one Ru atom on free-standing monolayer 1H-MoS2 with a vacancy of one Mo and three of its S neighbours (cut from the upper face), at the transition state for passing through
functional: r²SCAN+rVV10
sheet distortion energy (E_dist): 0.99 eV

one Sc atom on an ideal, vacancy-free hexagonal bilayer SiO2 film (free-standing), at the top of the penetration barrier
functional: r²SCAN+rVV10
sheet distortion energy (E_dist): 0.33 eV

one Rh atom on free-standing monolayer 1H-MoS2 with O substituting both S atoms of one column, at the top of the penetration barrier
functional: r²SCAN+rVV10
sheet distortion energy (E_dist): 7.05 eV

one Sr atom on a perfect InSe monolayer without a substrate, at the top of the penetration barrier
functional: r²SCAN+rVV10
sheet distortion energy (E_dist): 3.57 eV

Sb adatom on free-standing O-doped 1H-MoSe2 monolayer (one upper-face Se replaced by O), at the top of the penetration barrier
functional: r²SCAN+rVV10
sheet distortion energy (E_dist): 6.35 eV

isolated Fe atom on a suspended pristine 1T-ZrS2 monolayer, at the top of the penetration barrier
functional: r²SCAN+rVV10
sheet distortion energy (E_dist): 2.44 eV

one Nb atom on free-standing monolayer h-BN with a single B vacancy, at the transition state for passing through
functional: r²SCAN+rVV10
sheet distortion energy (E_dist): 1.30 eV

Rh on free-standing 1L h-BN with a V_B whose 3 under-coordinated rim atoms are replaced by O, at the top of the penetration barrier
functional: r²SCAN+rVV10
sheet distortion energy (E_dist): 4.58 eV

K adatom on a free-standing 1H-MoTe2 monolayer containing a single top-layer Te vacancy, at the top of the penetration barrier
functional: r²SCAN+rVV10
sheet distortion energy (E_dist): 4.43 eV

individual Sb atom on free-standing graphene with a pore-6 defect (six atoms of one ring removed), its 6 edge atoms each decorated with a single F, at the top of the penetration barrier
functional: r²SCAN+rVV10
remark: the highest hop lies on one face, not in the crossing
sheet distortion energy (E_dist): 2.17 eV

single Sn atom on free-standing ML 1H-MoS2 with an in-plane S divacancy, both vacancies in the top face at adjacent sites, at the top of the penetration barrier
functional: r²SCAN+rVV10
sheet distortion energy (E_dist): 5.92 eV

single Pd atom on free-standing ML 1H-MoS2 with an in-plane S divacancy, both vacancies in the top face at adjacent sites, at the top of the penetration barrier
functional: r²SCAN+rVV10
sheet distortion energy (E_dist): 4.72 eV